1. tetragonal BeCuSn2As4 in I-42m, No. 121: MACE-MPA-0 (machine-learned potential) shear modulus (VRH average) 27.22 GPa, isotropic Young's modulus in the Voigt–Reuss–Hill (VRH) scheme 71.19 GPa, single-crystal elastic constant C11 85.08 GPa, single-crystal elastic constant C12 52.86 GPa, single-crystal elastic constant C13 48.35 GPa, single-crystal elastic constant C33 86.00 GPa
2. cubic Yb4Ag3PtSb4 in P-43m, No. 215: PET-OMat-S (machine-learned potential) shear modulus (VRH average) 16.06 GPa, isotropic Young's modulus in the Voigt–Reuss–Hill (VRH) scheme 44.43 GPa, Γ-point frequency of the computational cell's topmost phonon branch 151.0 cm⁻¹, YbPtSb–YbAgSb mixing energy (F-43m endmembers as reference) 2.114 meV per atom, Poisson's ratio νH in the Hill approximation 0.383, longitudinal wave speed cL in a polycrystal 2.990 km s⁻¹
3. hexagonal Zr4AuGaN2 in P-6m2, No. 187: MACE-MPA-0 (machine-learned potential) shear modulus (VRH average) 63.47 GPa, isotropic Young's modulus in the Voigt–Reuss–Hill (VRH) scheme 167.2 GPa, single-crystal elastic constant C11 239.4 GPa, single-crystal elastic constant C12 104.2 GPa, single-crystal elastic constant C13 116.5 GPa, single-crystal elastic constant C33 221.0 GPa
4. cubic SrMgGa2 in Fm-3m, No. 225: MACE-MPA-0 (machine-learned potential) shear modulus (VRH average) 8.68 GPa, isotropic Young's modulus in the Voigt–Reuss–Hill (VRH) scheme 23.93 GPa, single-crystal elastic constant C11 59.00 GPa, single-crystal elastic constant C12 19.79 GPa, single-crystal elastic constant C44 4.67 GPa, Poisson's ratio νH in the Hill approximation 0.379
5. hexagonal BaCuAs in P-6m2, No. 187: LDA shear modulus (VRH average) 38.85 GPa, isotropic Young's modulus in the Voigt–Reuss–Hill (VRH) scheme 97.16 GPa, single-crystal elastic constant C11 129.9 GPa, single-crystal elastic constant C12 44.67 GPa, single-crystal elastic constant C13 33.82 GPa, single-crystal elastic constant C33 104.8 GPa
6. orthorhombic ordered Cs0.25K0.5Li0.25Cl in Cmmm, No. 65: PBEsol shear modulus (VRH average) 8.45 GPa, isotropic Young's modulus in the Voigt–Reuss–Hill (VRH) scheme 22.13 GPa, Γ-point frequency of the computational cell's topmost phonon branch 211.0 cm⁻¹, Poisson's ratio νH in the Hill approximation 0.309, longitudinal wave speed cL in a polycrystal 3.423 km s⁻¹, transverse elastic wave velocity in the polycrystal 1.800 km s⁻¹
7. triclinic Mg4Cd2TeSe5 in P1, No. 1: SevenNet-0 (machine-learned potential) shear modulus (VRH average) 15.35 GPa, isotropic Young's modulus in the Voigt–Reuss–Hill (VRH) scheme 41.05 GPa, Γ-point frequency of the computational cell's topmost phonon branch 266.8 cm⁻¹, Mg2CdTe3–Mg2CdSe3 mixing energy (Cc endmembers as reference) 9.800 meV per atom, Poisson's ratio νH in the Hill approximation 0.337, longitudinal wave speed cL in a polycrystal 3.933 km s⁻¹
8. monoclinic Al2In in C2/m, No. 12: PET-OMat-S (machine-learned potential) shear modulus (VRH average) 12.26 GPa, isotropic Young's modulus in the Voigt–Reuss–Hill (VRH) scheme 33.86 GPa, Poisson's ratio νH in the Hill approximation 0.381, longitudinal wave speed cL in a polycrystal 3.751 km s⁻¹, transverse elastic wave velocity in the polycrystal 1.645 km s⁻¹, Debye temperature from elastic wave velocities 201.6 K
9. monoclinic RbKSe5 in Cm, No. 8: PET-OMat-S (machine-learned potential) shear modulus (VRH average) 6.90 GPa, isotropic Young's modulus in the Voigt–Reuss–Hill (VRH) scheme 17.59 GPa, Poisson's ratio νH in the Hill approximation 0.275, longitudinal wave speed cL in a polycrystal 2.387 km s⁻¹, transverse elastic wave velocity in the polycrystal 1.329 km s⁻¹, Debye temperature from elastic wave velocities 139.4 K
10. monoclinic ordered Mg0.25Hg0.75S0.5Se0.25Te0.25 in Cm, No. 8: MACE-MPA-0 (machine-learned potential) shear modulus (VRH average) 13.10 GPa, isotropic Young's modulus in the Voigt–Reuss–Hill (VRH) scheme 34.98 GPa, Γ-point frequency of the computational cell's topmost phonon branch 296.2 cm⁻¹, Hg4S2SeTe–Mg4S2SeTe mixing energy (Cm endmembers as reference) 9.278 meV per atom, Poisson's ratio νH in the Hill approximation 0.335, longitudinal wave speed cL in a polycrystal 2.889 km s⁻¹
11. hexagonal La2Se2HF in P-6m2, No. 187: SevenNet-l3i5 (machine-learned potential) shear modulus (VRH average) 38.99 GPa, isotropic Young's modulus in the Voigt–Reuss–Hill (VRH) scheme 99.47 GPa, single-crystal elastic constant C11 142.2 GPa, single-crystal elastic constant C12 67.96 GPa, single-crystal elastic constant C13 36.02 GPa, single-crystal elastic constant C33 113.3 GPa
12. In4AsBi3 in Pmm2: SevenNet-l3i5 (machine-learned potential) shear modulus (VRH average) 11.48 GPa, isotropic Young's modulus in the Voigt–Reuss–Hill (VRH) scheme 31.58 GPa, Γ-point frequency of the computational cell's topmost phonon branch 192.9 cm⁻¹, Poisson's ratio νH in the Hill approximation 0.375, longitudinal wave speed cL in a polycrystal 2.987 km s⁻¹, transverse elastic wave velocity in the polycrystal 1.335 km s⁻¹